First-principles data

formula, symmetry, case, method, remark, average of the 6 shortest interatomic distances from the Zn site [angstrom]
RbNaZnF6, "P312, trigonal", fixed RbNaHgF6 cell, r²SCAN, doubtful: two programs disagree under PBEsol, 1.890
Nb2ZnCl6, C2/m, -, r2SCAN+D3(BJ), -, 2.441
Zn5Se4Te, C2/m, -, r²SCAN, -, 2.726
Zn7S2Se2Te3, "C2/m, monoclinic", -, r²SCAN, -, 2.741